Calculated properties

According to rev-vdW-DF2, ZrAs₂O₆F₂ (P-3m1, No. 164) (on the lattice of ZrP2O6F2) has a calculated bandgap of 3.8 eV.
At the PBEsol level, Ag₂ZnSiSSe₃ (Cm, No. 8) shows a Debye temperature from elastic wave velocities of 224.4 K.
According to r²SCAN+rVV10, Pb₃As₂O₈ (C2/m, No. 12) (on the lattice of Pb3P2O8) has a nearest-neighbor distance averaged over all atoms of 1.860 Å and an average distance from the As site to its 4 nearest neighbors of 1.689 Å.
At the r²SCAN level, Ti₂PtCuAl₂ (P-6m2, No. 187) (-2.4% uniaxial strain along [1-100], other dimensions held) shows a D(E) averaged from about 0.2 eV below to about 0.2 eV above EF of 0.820 states/eV per atom, a strain energy per atom of 7.939 meV/atom and a uniaxial tensile stress (negative in compression) of -7.226 GPa.
At the SevenNet-l3i5 (machine-learned potential) level, Zr₃TaIn₂C₂ (P3m1, No. 156) shows a c44 of 49.96 GPa, a Voigt-Reuss-Hill Poisson ratio ν_VRH of 0.307, an isotropic aggregate VP of 4.819 km s⁻¹, a S-wave velocity of the polycrystalline material of 2.545 km s⁻¹ and a Debye temperature from elastic wave velocities of 323.8 K.
According to HSE06, MgScPt₄Si₂ (Amm2, No. 38) has a D(E) averaged from about 0.2 eV below to about 0.2 eV above EF of 0.227 states/eV per atom.
At the vdW-DF-C09 level, SiH₈ (I-4m2, No. 119) (remark: without LO-TO splitting) shows a highest Γ-point phonon frequency of 4098 1/cm.
At the MACE-MPA-0 (machine-learned potential) level, MnCo₃ (R-3m, No. 166) shows a Voigt–Reuss–Hill shear modulus of 74.83 GPa, an isotropic Young's modulus in the Voigt–Reuss–Hill (VRH) scheme of 187.0 GPa, a c11 of 234.8 GPa, a c12 of 93.91 GPa, a c13 of 43.11 GPa and a c33 of 290.1 GPa.
According to PBEsol, VWMoSe₆ (P3m1, No. 156) (on the lattice of NbWMoSe6) has a net magnetization of 0.1 μB/atom.
At the BLYP level, TiVO₄ (Pmc2₁, No. 26) (-0.75% biaxial strain in the (001) plane) shows a calculated bandgap of 0.0 eV.
At the SevenNet-l3i5+D3(BJ) (machine-learned potential) level, In6GaSb7 (R3) shows a Voigt–Reuss–Hill shear modulus of 12.34 GPa, an isotropic Young's modulus in the Voigt–Reuss–Hill (VRH) scheme of 33.66 GPa, a c11 of 59.48 GPa, a c12 of 33.03 GPa, a c13 of 30.94 GPa and a c33 of 62.05 GPa.
At the HSE06 level, YTi₂As₃ (I4/mmm, No. 139) shows a calculated bandgap of 0.0 eV.